With DFT-r2SCAN, we obtain for the (010) surface of Fe4Ni [Fmmm] a vacuum work function of 4.8 eV.

Calculations on the (331) surface of Ru2MnAl [Fm-3m] with DFT-r2SCAN yield a vacuum work function of 4.5 eV.